DFT results

Formula	System	Method	Remark	Thermodynamic charge transition level ε(+1/0) referenced to the Al0.25Ga0.75N valence band maximum [eV]
an N dangling bond (backed by two Si and one Ga) with added F near the interface of Si3N4 on the polar faces of Al0.25Ga0.75N	1.4 Å into the amorphous Si3N4 from interface 1, the metal face, (0001), of Al0.25Ga0.75N against Si3N4	HSE06 hybrid DFT	one site in one model; a metastable level; the glass itself may hold the carrier; a lower structure may be missing; a nearby site is lower; a lower state of another sort isn't counted; the carrier is trapped on other atoms nearby; this method missed its lab check	0.68